- InGaZnO4 in the amorphous state, O vacancy holding one H (charge 0; as H on metal; the missing O was bonded to 1 In, 1 Ga and 1 Zn; nearest metals In at 1.9 Å, Zn at 2.0 Å, Ga at 2.3 Å, In at 2.8 Å and In at 3.5 Å): HSE06 on r²SCAN geometries (remark: not checked against measurements; a learned potential made the glass; it may ionize in a larger cell; this form is never the stable one in HSE06) overall ESR hyperfine broadening from In, Ga and H nuclei (standard deviation σ) 387.6 mT, rms EPR linewidth ΔB_rms (whole pattern, In, Ga and H hyperfine structure, top-contributing nucleus left out) 77.5 mT, unpaired-spin participation ratio relative to the cell size (about 170 atoms) 0.050